DFT results

monoclinic GeTe2 (No. 14), on the lattice of SiTe2 / rVV10 / computed electronic band gap 0.00 eV; vs experiment: GeTe2 (amorphous): optical gap 0.85 eV (film, as-deposited, 100 nm thick, Tauc plot)
orthorhombic Mg3ScS4 (No. 65) / N12 / computed electronic band gap 0.00 eV
rhombohedral MgCd2ZnTe4 (No. 160) / M06-2X / computed electronic band gap 4.23 eV
monoclinic Ge2S3Se (No. 8) / B3PW91 / computed electronic band gap 2.68 eV